Computed values

| Compound | Case | Theory | Remark | Result |
|---|---|---|---|---|
| an isolated pair of neutral I and W atoms | lowest electronic state found, head-on collision, by centre-of-mass energy | scalar-relativistic CCSD(T) | not checked against measurements | distance of closest approach (at 300 eV) 1.008 Å; distance of closest approach (at 1000 eV) 0.752 Å |
| InGaZnO₄ in a low-density amorphous state at 5.24 g/cm³ | In atom (with a share of the trapped electrons; neighbours O at 2.06 and 2.15 Å; H at 1.89 Å; nearest metal In at 2.76 Å; 1.55 Å from the defect) at an O vacancy holding one H (charge -1; as H on metal; the missing O was bonded to 2 In and 2 Zn; nearest metals In at 1.5 Å, In at 2.1 Å, Zn at 2.5 Å, Zn at 2.6 Å and Ga at 3.9 Å) | r²SCAN | such values missed their lab check, which had only other elements; a learned potential made the glass; metals trap two of the electrons, and in HSE06 such forms are almost never as stable as charge +1 | quadrupole coupling C_Q of ¹¹⁵In -305 MHz; field-gradient asymmetry η 0.27 |
| one V atom on a perfect InSe monolayer without a substrate | - | HSE06+rVV10 on r2SCAN+rVV10 geometries | the same calculation in r2SCAN+rVV10 missed its lab check; the highest hop lies on one face, not in the crossing | energy relative to the free atom (at the transition state for passing through) -1.24 eV |
| wurtzite GaN containing 33.3 at.% gadolinium relative to total cations | (0001)-oriented film at +2% biaxial strain, single Ga₃₂Gd₁₆N₄₈ special quasirandom structure | PBEsol | not checked against measurements | static permittivity perpendicular to c (at fixed strain) 13.13; static permittivity along c (at fixed strain) 17.42 |